{"formula": "Sc3SiSe2", "sg": "C2/c", "xc": "r²SCAN+rVV10", "lowest energy change on exchanging the positions of two dissimilar atoms [eV]": 6.10}
{"formula": "Ga2SSi", "sg": "I-42d", "xc": "DFT-r2SCAN", "crystal density [g/cm^3]": 3.85, "decomposition energy (negative if stable) [meV/atom]": 51, "E_coh [eV per atom]": 3.66}
{"formula": "Fe14MnSi", "sg": "Cmmm", "case": "interstitial iron (Fe_i)", "xc": "DFT-r2SCAN", "remark": "with one Mn atom pushed out of its site, with the framework broken", "E_bind (single Fe interstitial) [eV]": -3.43}
{"formula": "Ba3(BO3)As", "sg": "P63/mmc", "case": "(0001) surface", "xc": "DFT-r2SCAN", "remark": "may be polar", "E_surf [J m-2]": 0.7}
{"formula": "lutetium stannate", "sg": "Fd-3m", "xc": "r²SCAN+U, at the ground state's structure", "Ce(III) 5d level depth below E_C (est.) [eV]": -0.70}
{"formula": "Cd5OS4", "sg": "I-4", "case": "neutral cadmium vacancy (V_Cd)", "xc": "r²SCAN+rVV10", "vacancy-induced change in total magnetic moment [Bohr magnetons]": 0.00}
{"formula": "dimorphite (tetraarsenic trisulfide)", "sg": "Pnma", "case": "(011) surface plane", "xc": "r²SCAN+rVV10", "remark": "perhaps lowered by a distortion", "E_surf [J m-2]": 0.2}
{"formula": "Bi2Ca3Tl", "sg": "P4/mmm", "xc": "r²SCAN+rVV10", "magnetic moment [μB/atom]": 0.0}
{"formula": "C3Hf4Ru12", "sg": "P4/mmm", "xc": "DFT-r2SCAN", "average volume per atom [Å³/atom]": 14}
{"formula": "NiGaGe", "sg": "F-43m", "xc": "DFT-r2SCAN", "average volume per atom [Å³/atom]": 15}
{"formula": "Ba2VO4", "sg": "P21/c", "xc": "DFT-HSE06", "remark": "the magnetic order is undecided", "largest atomic magnetic moment [Bohr magnetons]": 0.69, "spontaneous magnetization [T]": 0.10, "FM stabilisation energy against the most favourable competing order [meV per magnetic atom]": 0.0}
{"formula": "orthorhombic lanthanum indate", "case": "interstitial zinc atom (Zn_i)", "xc": "DFT-r2SCAN", "remark": "with the framework broken", "E_bind (single Zn interstitial) [eV]": -4.45}
{"formula": "C2N3Ti8", "sg": "C2/m", "case": "(111) surface plane", "xc": "DFT-r2SCAN", "E_vac − E_F [eV]": 3.4}
{"formula": "Zr5Si3N", "sg": "P63/mcm", "xc": "DFT-r2SCAN", "elongation of the Wulff shape": 1, "Wulff shape flatness": 1.13, "relative area of the most exposed facet family in the Wulff construction [%]": 47, "area-averaged γ of the equilibrium crystal shape (ECS) [J m-2]": 1.99, "energy of formation of a 5 nm nanocrystal [eV per atom]": -0.905, "sphericity of the equilibrium crystal shape": 0.96}
{"formula": "As5Se8", "sg": "F-43m", "xc": "DFT-r2SCAN", "K_0 [GPa]": 35}
{"formula": "MoN2Y", "sg": "Pnma", "case": "(111) surface plane", "xc": "DFT-r2SCAN", "E_surf [J m-2]": 2.1}